Calculated properties

* orthorhombic Cs$_{2}$AgBi in Cmcm: MS2 (remark: doubtful: it includes the strain energy of another functional's geometry) ΔE$_{f}$ -0.3 eV atom⁻¹
* monoclinic Zr$_{2}$TaTiSi$_{4}$ in Pm, superlattice with 1/1 periodicity: vdW-DF-cx ΔE$_{f}$ -0.8 eV atom⁻¹
* monoclinic GeSiAs$_{2}$O in Cc: DFT (PBEsol) ΔE$_{f}$ -0.5 eV atom⁻¹
* WO3 in P4/nmm: DFT (PBEsol) ΔE$_{f}$ -2.2 eV atom⁻¹ [experiment: WO3 (P21/c): formation enthalpy = -201.45 kcal/mol (298 K, yellow form)]
* CaPbCl4 in R-3m, 1 + 1 superlattice: SevenNet-l3i5 (machine-learned potential) ΔE$_{f}$ -1.8 eV atom⁻¹
* tetragonal MgCdSi$_{2}$As$_{2}$P$_{2}$ in P-4, superlattice with 2/2 periodicity: DFT (PBEsol) ΔE$_{f}$ -0.2 eV atom⁻¹
* AgNi2Sn in Pmm2: DFT (PBEsol) ΔE$_{f}$ 0.0 eV atom⁻¹
* hexagonal NiPd in P-6m2, superlattice with 1/1 periodicity: PET-OMat-S (machine-learned potential) ΔE$_{f}$ 0.1 eV atom⁻¹
* tetragonal Mg$_{2}$ZnCdO$_{4}$ in P-4m2, superlattice with 2/2 periodicity: DFT (PBEsol) ΔE$_{f}$ -2.0 eV atom⁻¹
* triclinic Ge$_{2}$SnSiO$_{8}$ in P1, superlattice with 1/1 periodicity: MACE-MPA-0+D3(BJ) (machine-learned potential) ΔE$_{f}$ -2.0 eV atom⁻¹
* tetragonal Ag$_{2}$GaAlS$_{4}$ in I-4: PET-OMAD-S (machine-learned potential) ΔE$_{f}$ -0.6 eV atom⁻¹
* orthorhombic Sc$_{2}$TaNbO$_{8}$ in Cmmm, superlattice with 2/2 periodicity: SevenNet-l3i5+D3(BJ) (machine-learned potential) ΔE$_{f}$ -3.1 eV atom⁻¹
* orthorhombic TiGeSi in F222: r2SCAN meta-GGA ΔE$_{f}$ -0.4 eV atom⁻¹
* rhombohedral Al$_{2}$AsP in R3m, superlattice with 1/1 periodicity: SevenNet-0 (machine-learned potential) ΔE$_{f}$ -0.6 eV atom⁻¹
* tetragonal MgCdSe$_{2}$ in I-42d: DFT (PBEsol) ΔE$_{f}$ -0.9 eV atom⁻¹
* triclinic ZrTiSi$_{2}$N$_{4}$O$_{2}$ in P1, superlattice with 1/1 periodicity: r2SCAN meta-GGA ΔE$_{f}$ -2.0 eV atom⁻¹
* rhombohedral Y$_{2}$ScInN$_{4}$ in R-3m, superlattice with 1/1 periodicity: DFT (PBE) (remark: doubtful: it includes the strain energy of another functional's geometry) ΔE$_{f}$ -1.2 eV atom⁻¹
* MoSSe, 2D form: SevenNet-l3i5+D3(BJ) (machine-learned potential) ΔE$_{f}$ -0.7 eV atom⁻¹
* monoclinic Pb$_{2}$HfTiN$_{4}$ in Cm, superlattice with 1/1 periodicity: DFT (PBEsol) ΔE$_{f}$ -0.7 eV atom⁻¹
* tetragonal PbSnTeSe in P4/mmm: DFT (PBEsol) ΔE$_{f}$ -0.4 eV atom⁻¹
* Cd4BiAsCl2 in P3m1, 2 + 2 superlattice: PET-MAD-S 1.6 (machine-learned potential) ΔE$_{f}$ -0.4 eV atom⁻¹
* triclinic CoCuP$_{4}$ in P-1: DFT (PBEsol) (remark: doubtful: it includes the strain energy of another functional's geometry) ΔE$_{f}$ -0.3 eV atom⁻¹
* LiCdB2 in P-3m1, 4 + 4 superlattice: DFT (PBE) (remark: doubtful: it includes the strain energy of another functional's geometry) ΔE$_{f}$ 0.2 eV atom⁻¹
* orthorhombic NbReP$_{2}$ in Pmm2: DFT (PBEsol) ΔE$_{f}$ -0.7 eV atom⁻¹